tetragonal IrCo8 (I4/mmm, tetragonal) | r²SCAN | formation energy 0.0 eV/atom
cubic Nb2Ti7N9 (Fm-3m, cubic) | r²SCAN | calculated band gap 0.0 eV